Calculated properties

the reaction Al(CH3CH(CH2)CH3)2* + ScCl3* → Al(CH3CH(CH2)CH3)2Cl* + ScCl2* on Al/Sc-terminated Al3Sc(111) by r2SCAN+rVV10//rev-vdW-DF2 (remark: the same calculation in rev-vdW-DF2 missed its lab check) => ETS − EIS, with the reactants adsorbed separately as the initial state 1.14 eV
thermally activated (plasma-free) ALD of MoSi2 on tetragonal MoSi2(112) with Si termination, half-cycles in the order MoI4, Si2H6, doses: 10 Pa for 2 s then 100 Pa for 10 s, with 5 s purges by a mean-field microkinetic model on r2SCAN+rVV10//rev-vdW-DF2 (worse than guessing on published processes) (remark: this model missed its lab check; growth from the precursor alone may be false; some by-products' volatility is assumed; saturation is unsure, as dense layers rebuild the surface; self-limited growth, off the film's composition) => net areal density of Mo atoms added per cycle at 200 °C 2.2 atoms/nm², net areal density of Si atoms added per cycle at 200 °C 1.9 atoms/nm²
Σ3 [1-10] asymmetric tilt grain boundary with (771)/(113) boundary planes in fcc Al by DFT (r2SCAN) (remark: not checked against measurements) => W_sep 1.88 J/m^2
gas-phase ion-pair formation e⁻ + Mn(MeCp) → Mn⁺ + MeCp⁻ + e⁻ by CCSD(T)//ωB97X-D3(BJ) (remark: not checked against measurements) => reaction threshold energy from thermochemistry at 0 K 8.21 eV
amorphous InGaZnO4 surface with an OH density of 6.9 nm⁻², bis(ethylcyclopentadienyl)ruthenium adsorbed on a full inhibitor layer of (dimethylamino)trimethylsilane (bound by SiMe3(NMe2) + H* → SiC3H9* + C2H7N; 3.4 per nm²), simulation cell cross-section 1.16 nm² by transition-state theory on r2SCAN+rVV10 (remark: not checked against measurements; crowded by its periodic images; one patch of a glass that a learned potential made; the slab has a lower form; with estimated vibrations) => Arrhenius activation energy of molecular desorption at 250 °C 0.58 eV, log₁₀ of the Arrhenius prefactor for desorption of the intact molecule, in s⁻¹, at 250 °C 18.2, log10 of the rate constant for non-dissociative desorption in s⁻¹ at 150 °C 11.3, log10 of the rate constant for non-dissociative desorption in s⁻¹ at 250 °C 12.6
NbP (niobium phosphide) (space group I41md), freestanding nanowire (growth direction [110], diameter 0.78 nm), 14 atoms/cell, cell formula Nb7P7 by DFT (r2SCAN) (remark: this method missed its lab check on elements' work functions; magnetic here, unlike the bulk, perhaps spuriously) => work function 4.00 eV
polar o-Hf0.5Zr0.5O2 with 3.12% of the cations replaced by Sr and 1.56% of the O sites left vacant as compensation, (001) film, equibiaxial strain -3%, one SQS realization, cell contents Zr16Hf15SrO63 by r2SCAN+rVV10 => average Born effective charge of Sr 2.68 e, average Born effective charge of Hf 5.23 e, average Born effective charge of Zr 5.31 e, average Born effective charge of O -2.64 e
bare β-Si3N4(0001), band of the symmetric C-H stretch of CH2 bonded to C and N (one mode per cell) at the reacting site after the step Hf(NEtMe)4 → Hf(NEtMe)3* + NEtMe*, 1.5 nm² cell by r2SCAN+rVV10 (remark: such values missed their lab check in r2SCAN+rVV10; the product may have lower forms) => harmonic vibrational wavenumber ν̃ 2883 cm^-1, anharmonic vibrational frequency in the Morse approximation 2743 cm^-1, harmonic wavenumber with deuterium substituted for hydrogen 2097 cm^-1
C at the Σ11 (332)[1-10] symmetric tilt grain boundary in bcc Mo, one solute atom per 0.93 nm² by DFT (r2SCAN) (remark: only its sign was checked against measurements) => ΔW_sep per solute atom (Rice-Wang), as-cleaved solute site, negative for embrittlement 0.78 eV, change in ideal work of separation per area, solute remaining where cleavage leaves it 0.13 J/m^2
otherwise clean pseudomorphic Si0.5Ge0.5(001)-2×1 on Si (−2.0% in-plane strain), reaction SiH2Cl* → SiHCl* + H* (decomposition of an adsorbed fragment; the group's H moves to a surface Si atom that is two bonds from its site, and its Si atom bonds to a surface Ge atom that is two bonds from its site) at the two atoms of one dimer (Si-SiH2Cl and Si-Cl), periodic surface cell, 2.36 nm² by r2SCAN+rVV10 (remark: a state with two lone dangling bonds may have a lower, spin-polarized form; one random arrangement of the alloy) => ZPE correction to the reaction energy 0.00 eV
Sn on In's site near the interface of amorphous HfO2 on amorphous In3GaZn2O8, 6.6 Å into the amorphous In3GaZn2O8 from interface 1 by hybrid DFT (HSE06) (remark: one site in one model; shallow levels aren't counted) => stable charge q between the valence and conduction band edges of a-In3GaZn2O8 1 e
gas-phase dissociation MeCHO → CH2CHO + H, parent molecule: acetaldehyde by B2GP-PLYP-D3(BJ)//ωB97X-D3(BJ) (remark: not checked against measurements) => 0 K bond dissociation energy 4.01 eV
oxygen vacancy near the a-Al2O3/a-InGa3Zn2O8 interface, 1.3 Å into the amorphous Al2O3 from interface 2, total charge 0, reaction: the O vacancy + H2 → 2 H on its cations by r2SCAN + harmonic transition-state theory (remark: one path at one site in one model; only H's modes are counted; no tunnelling; not checked against measurements) => ratio of forward rate constants for H and D, kf(H)/kf(D), at 125 °C 3.0, ratio of forward rate constants for H and D, kf(H)/kf(D), at 400 °C 2.3, hydrogen-to-deuterium isotope effect on the backward reaction rate at 125 °C 1.9, hydrogen-to-deuterium isotope effect on the backward reaction rate at 400 °C 1.6
B3 aluminum phosphide, Ge incorporated on the P sublattice, net charge -1 per defect, number density 1 x 10^20/cm^3, scattering by free charge carriers excluded by PBEsol (partly with r2SCAN force constants) + T-matrix and Boltzmann transport (remark: the same calculation in r2SCAN missed its lab check on dopants that give free carriers) => average mass-only phonon-defect scattering rate at 1 THz 0.11 ns⁻¹, average mass-only phonon-defect scattering rate at 1.5 THz 0.73 ns⁻¹, average mass-only phonon-defect scattering rate at 2 THz 3.5 ns⁻¹, average mass-only phonon-defect scattering rate at 3 THz 58 ns⁻¹, average mass-only phonon-defect scattering rate at 4 THz 37 ns⁻¹, average mass-only phonon-defect scattering rate at 6 THz 23 ns⁻¹
SiH3N(C(CH3)(NCH3))(CH3) adsorbed on Sc/Si-terminated ScSi(010) (axes c < a < b) by rev-vdW-DF2 => length of the longest Si-H bond within the adsorbed species 1.69 Å
L12 LaPb3 (space group Pm-3m), r2SCAN-relaxed structure by r2SCAN + Boltzmann transport with a constant mean free path (remark: not checked against measurements) => orbital contribution to the transverse MR ratio (3-axis avg., B·λ = 100 T·nm) 2.9 %, orbital contribution to the transverse MR ratio (3-axis avg., B·λ = 1000 T·nm) 55 %, longitudinal orbital MR ratio [ρ(B) − ρ(0)]/ρ(0) at Bℓ = 100 T nm, three-axis mean 1.9 %, longitudinal orbital MR ratio [ρ(B) − ρ(0)]/ρ(0) at Bℓ = 1000 T nm, three-axis mean 30 %